DSH gives P$_2$O$_3$ (space group Fdd2) a theoretical E$_g$ of 7.40 eV.
rSCAN gives CaAuSi (space group P$\bar{6}$m2) a ΔE$_f$ of -0.69 eV atom⁻¹.
GFN1-xTB (tight binding) predicts that GeSi$_5$C$_6$ (space group P3m1) has a V/N of 11.4 Å³ per atom.
PET-OMat-S (machine-learned potential) predicts that Sc$_3$In$_2$Al$_2$N$_7$ (space group R$\bar{3}$m) ((0001) biaxial strain, ε = -2%) has a V/N of 10.7 Å³ per atom.
HSE predicts that Au$_8$Mn$_3$Cu (space group C2/m) has a V/N of 16.9 Å³ per atom.
GGA-PBEsol gives InCl (space group Cmcm) a softest optical mode frequency at q = 0 (negative if unstable) of 24.44 cm-1.
SevenNet-0 (machine-learned potential) predicts that Na2SiSeO6 (space group R3) has an elastic tensor component C$_{44}$ of 24.08 GPa, a ν (Hill average) of 0.276, a v$_L$ (polycrystal) of 6.434 km s⁻¹, a transverse wave speed c$_T$ in a polycrystalline solid of 3.579 km s⁻¹ and an elastic Debye temperature θ$_D$ of 533.1 K.
r²SCAN gives MnP-type PdSi a softest optical mode frequency at q = 0 (negative if unstable) of 87.94 cm-1.
OFR2 gives BaZnLa$_2$O$_5$ (space group Immm) a theoretical direct band gap of 2.855 eV.
GW (G₀W₀@HSE06) predicts that YIn$_3$GaN$_5$ (space group R3m) (lattice fixed to that of ScIn$_3$GaN$_5$) has a theoretical direct band gap of 1.383 eV.
optB88-vdW gives TaAu (space group P4/nmm) a ΔE$_f$ of -0.11 eV atom⁻¹.
rMS-RPBEl predicts that Pd (space group Fm$\bar{3}$m) ((111) biaxial strain, ε = -0.75%) has an electronic DOS in a window of about ±0.2 eV centered on the Fermi energy of 2.096 states/eV per atom, a Fermi velocity averaged over the Fermi surface of 3.057 10⁵ m/s, a free-carrier plasma energy averaged over all directions of 7.496 eV, a bare in-plane plasma frequency ω$_p$,ab of 7.625 eV, a bare c-axis plasma frequency ω$_p$,c of 7.233 eV and an orientationally averaged ρλ figure of merit of 4.285 10⁻¹⁶ Ω m². As measured, unstrained Pd (Fm-3m) has a plasma energy of 6.5 eV (crystalline, Drude fit), a plasma energy of 6.5 eV (crystalline, Drude range up to 0.16 eV, damping 0.16 eV, optical) and a plasma energy of 5.67 eV (from infrared Drude fit, optical).